Computed values

| compound | symmetry | experiment | theory | remark | enthalpy of formation [eV/atom] |
|---|---|---|---|---|---|
| K2SrSnS4 | I-42m | - | LDA+SOC | doubtful: it includes the strain energy of another functional's geometry | -1.30 |
| BaSr2SnC | P4/mmm | - | DFT (PBEsol) | - | -0.01 |
| RuCu5 | Cmmm | - | MACE-MPA-0 (machine-learned potential) | - | 0.18 |
| ditantalum silicide (Ta2Si) | I4/mcm | formation enthalpy -0.43364 eV/atom (298 K) | SevenNet-l3i5 (machine-learned potential) | - | -0.56 |
| Mg2Zr2Zn | I4/mmm | - | MACE-MPA-0 (machine-learned potential) | - | -0.10 |
| Zn2VO4 | C2/m | - | DFT (PBEsol) | - | -1.77 |
| Be3Hg3S4Se2 | P3m1 | - | r²SCAN+D3(BJ) | doubtful: it includes the strain energy of another functional's geometry | -0.56 |
| half-Heusler ScPdSb | - | - | vdW-DF-cx | - | -1.02 |